DFT results

With Boltzmann equation in the hybrid HSE06, with Mg's mass set to 65.4, we obtain for ordered Mg0.75Zn0.25S in P-43m, No. 215 (temperature: 300, mass of: Mg, mass: 65.4) an off-diagonal share of the phonon thermal conductivity at 300 K in an HSE06 BTE calculation with the mass of one atomic species changed of 1.39 %, a 4ph share of the total scattering rate of heat-carrying phonons at 300 K (HSE06 phonon BTE, mass substitution on one element) of 14.4 %, a κ_L-weighted median phonon MFP at 300 K (HSE06 BTE, one element's atomic mass modified) of 243.4 nm, a κ_L along a at 300 K (HSE06 BTE, one element's mass changed) of 24.83 W/(m·K), a b-axis lattice thermal conductivity κ_lat at 300 K with mass substitution on one element (HSE06, phonon BTE) of 24.83 W/(m·K) and a κ_lat,c (300 K, BTE, HSE06, mass substitution on one element) of 24.83 W/(m·K). With Boltzmann equation in the hybrid HSE06, with La's mass set to 88.9, we obtain for La2BeO4 in Pnma, No. 62 (temperature: 300, grain: 20, mass of: La, mass: 88.9) an off-diagonal share of the phonon thermal conductivity at 300 K in an HSE06 BTE calculation with the mass of one atomic species changed of 11.00 %, a 4ph share of the total scattering rate of heat-carrying phonons at 300 K (HSE06 phonon BTE, mass substitution on one element) of 7.0 %, a κ_L-weighted median phonon MFP at 300 K (HSE06 BTE, one element's atomic mass modified) of 30.6 nm, a κ_L along a at 300 K (HSE06 BTE, one element's mass changed) of 3.20 W/(m·K), a b-axis lattice thermal conductivity κ_lat at 300 K with mass substitution on one element (HSE06, phonon BTE) of 6.03 W/(m·K) and a κ_lat,c (300 K, BTE, HSE06, mass substitution on one element) of 3.27 W/(m·K).